Simulation summary

crystal  system  method  remark  result
gaseous C2H2  name: acetylene  binary-encounter-Bethe (BEB) theory on G0W0 levels//ωB97X-D3(BJ)  not checked against measurements  Maxwellian EII rate coefficient at kT_e = 2 eV 9.5e-17 m³/s; Maxwellian EII rate coefficient at kT_e = 3 eV 8.6e-16 m³/s; Maxwellian EII rate coefficient at kT_e = 5 eV 5.9e-15 m³/s; Maxwellian EII rate coefficient at kT_e = 10 eV 3.1e-14 m³/s
gaseous SbH(iPr)2  name: hydridodiisopropylantimony  binary-encounter-Bethe (BEB) theory on G0W0 levels//ωB97X-D3(BJ)  not checked against measurements  Maxwellian EII rate coefficient at kT_e = 2 eV 8.7e-16 m³/s; Maxwellian EII rate coefficient at kT_e = 3 eV 6.1e-15 m³/s; Maxwellian EII rate coefficient at kT_e = 5 eV 3.7e-14 m³/s; Maxwellian EII rate coefficient at kT_e = 10 eV 1.8e-13 m³/s
gaseous ScF  name: scandium monofluoride  binary-encounter-Bethe (BEB) theory on G0W0 levels//ωB97X-D3(BJ)  not checked against measurements; spin-contaminated  Maxwellian EII rate coefficient at kT_e = 2 eV 1.3e-15 m³/s; Maxwellian EII rate coefficient at kT_e = 3 eV 5.4e-15 m³/s; Maxwellian EII rate coefficient at kT_e = 5 eV 1.9e-14 m³/s; Maxwellian EII rate coefficient at kT_e = 10 eV 6.2e-14 m³/s
gaseous Nb(NEt2)2  name: bis(diethylamido)niobium  binary-encounter-Bethe (BEB) theory on G0W0 levels//ωB97X-D3(BJ)  not checked against measurements  Maxwellian EII rate coefficient at kT_e = 2 eV 3.4e-15 m³/s; Maxwellian EII rate coefficient at kT_e = 3 eV 1.6e-14 m³/s; Maxwellian EII rate coefficient at kT_e = 5 eV 7.1e-14 m³/s; Maxwellian EII rate coefficient at kT_e = 10 eV 3e-13 m³/s
gaseous TiOBr2  name: dibromooxotitanium  binary-encounter-Bethe (BEB) theory on G0W0 levels//ωB97X-D3(BJ)  not checked against measurements  Maxwellian EII rate coefficient at kT_e = 2 eV 3.2e-16 m³/s; Maxwellian EII rate coefficient at kT_e = 3 eV 2.9e-15 m³/s; Maxwellian EII rate coefficient at kT_e = 5 eV 2e-14 m³/s; Maxwellian EII rate coefficient at kT_e = 10 eV 9.9e-14 m³/s
gaseous CFCl2  name: dichlorofluoromethyl radical  binary-encounter-Bethe (BEB) theory on G0W0 levels//ωB97X-D3(BJ)  not checked against measurements  Maxwellian EII rate coefficient at kT_e = 2 eV 1.4e-16 m³/s; Maxwellian EII rate coefficient at kT_e = 3 eV 1.3e-15 m³/s; Maxwellian EII rate coefficient at kT_e = 5 eV 9.8e-15 m³/s; Maxwellian EII rate coefficient at kT_e = 10 eV 5.6e-14 m³/s
gaseous CrCl4  name: chromium tetrachloride  binary-encounter-Bethe (BEB) theory on Hartree-Fock orbitals with an ωB97M-V threshold  not checked against measurements; its ionization threshold is unsure  Maxwellian EII rate coefficient at kT_e = 2 eV 1.7e-16 m³/s; Maxwellian EII rate coefficient at kT_e = 3 eV 1.9e-15 m³/s; Maxwellian EII rate coefficient at kT_e = 5 eV 1.5e-14 m³/s
gaseous CuCl(PH3)  name: chloro(phosphine)copper  binary-encounter-Bethe (BEB) theory on G0W0 levels//ωB97X-D3(BJ)  not checked against measurements  Maxwellian EII rate coefficient at kT_e = 2 eV 3.6e-16 m³/s; Maxwellian EII rate coefficient at kT_e = 3 eV 2.7e-15 m³/s; Maxwellian EII rate coefficient at kT_e = 5 eV 1.6e-14 m³/s; Maxwellian EII rate coefficient at kT_e = 10 eV 7.8e-14 m³/s
gaseous GeH2(vinyl)  name: dihydrido(vinyl)germanium  binary-encounter-Bethe (BEB) theory on G0W0 levels//ωB97X-D3(BJ)  not checked against measurements  Maxwellian EII rate coefficient at kT_e = 2 eV 5e-16 m³/s; Maxwellian EII rate coefficient at kT_e = 3 eV 3.2e-15 m³/s; Maxwellian EII rate coefficient at kT_e = 5 eV 1.8e-14 m³/s; Maxwellian EII rate coefficient at kT_e = 10 eV 8e-14 m³/s
gaseous NiF(OH)  name: fluoro(hydroxo)nickel  binary-encounter-Bethe (BEB) theory on G0W0 levels//ωB97X-D3(BJ)  not checked against measurements  Maxwellian EII rate coefficient at kT_e = 2 eV 5.8e-17 m³/s; Maxwellian EII rate coefficient at kT_e = 3 eV 6.6e-16 m³/s; Maxwellian EII rate coefficient at kT_e = 5 eV 5.4e-15 m³/s; Maxwellian EII rate coefficient at kT_e = 10 eV 3.4e-14 m³/s
gaseous IrO2F  name: fluorodioxoiridium  binary-encounter-Bethe (BEB) theory on G0W0 levels//ωB97X-D3(BJ)  not checked against measurements  Maxwellian EII rate coefficient at kT_e = 2 eV 9.1e-17 m³/s; Maxwellian EII rate coefficient at kT_e = 3 eV 9.6e-16 m³/s; Maxwellian EII rate coefficient at kT_e = 5 eV 7.9e-15 m³/s; Maxwellian EII rate coefficient at kT_e = 10 eV 4.9e-14 m³/s
gaseous WF5(NEtMe)  name: (ethylmethylamido)pentafluorotungsten  binary-encounter-Bethe (BEB) theory on G0W0 levels//ωB97X-D3(BJ)  not checked against measurements  Maxwellian EII rate coefficient at kT_e = 2 eV 1.4e-16 m³/s; Maxwellian EII rate coefficient at kT_e = 3 eV 1.7e-15 m³/s; Maxwellian EII rate coefficient at kT_e = 5 eV 1.5e-14 m³/s; Maxwellian EII rate coefficient at kT_e = 10 eV 1e-13 m³/s
gaseous OsH4  name: osmium tetrahydride  binary-encounter-Bethe (BEB) theory on G0W0 levels//ωB97X-D3(BJ)  not checked against measurements  Maxwellian EII rate coefficient at kT_e = 2 eV 4.2e-16 m³/s; Maxwellian EII rate coefficient at kT_e = 3 eV 2.9e-15 m³/s; Maxwellian EII rate coefficient at kT_e = 5 eV 1.6e-14 m³/s; Maxwellian EII rate coefficient at kT_e = 10 eV 7.4e-14 m³/s
gaseous Bi(NH2)3  name: triamidobismuth  binary-encounter-Bethe (BEB) theory on G0W0 levels//ωB97X-D3(BJ)  not checked against measurements  Maxwellian EII rate coefficient at kT_e = 2 eV 6.1e-16 m³/s; Maxwellian EII rate coefficient at kT_e = 3 eV 4.2e-15 m³/s; Maxwellian EII rate coefficient at kT_e = 5 eV 2.3e-14 m³/s; Maxwellian EII rate coefficient at kT_e = 10 eV 1.1e-13 m³/s
gaseous OF  name: oxygen monofluoride  binary-encounter-Bethe (BEB) theory on G0W0 levels//ωB97X-D3(BJ)  not checked against measurements  Maxwellian EII rate coefficient at kT_e = 2 eV 9.7e-18 m³/s; Maxwellian EII rate coefficient at kT_e = 3 eV 1.4e-16 m³/s; Maxwellian EII rate coefficient at kT_e = 5 eV 1.4e-15 m³/s; Maxwellian EII rate coefficient at kT_e = 10 eV 1.1e-14 m³/s
gaseous YCl2(SH)  name: dichloro(sulfanyl)yttrium  binary-encounter-Bethe (BEB) theory on G0W0 levels//ωB97X-D3(BJ)  not checked against measurements  Maxwellian EII rate coefficient at kT_e = 2 eV 4.5e-16 m³/s; Maxwellian EII rate coefficient at kT_e = 3 eV 3.9e-15 m³/s; Maxwellian EII rate coefficient at kT_e = 5 eV 2.5e-14 m³/s; Maxwellian EII rate coefficient at kT_e = 10 eV 1.2e-13 m³/s